Calculated properties

MnFe3CoAs4 in Cm, No. 8 was studied in r2SCAN (remark: the magnetic order is undecided), where its highest magnetic moment on any atom equals 3.30 Bohr magnetons, its saturation magnetization equals 0.00 T, its magnitude of the spin polarisation of the Fermi-level density of states equals 0.00 % and its energy change from FM to the most stable non-FM ordering equals -1 meV per magnetic atom.
BaLaZr3Ru2SnS in P4/nmm was studied in r2SCAN, where its mean atomic volume equals 25.0 Å^3/atom.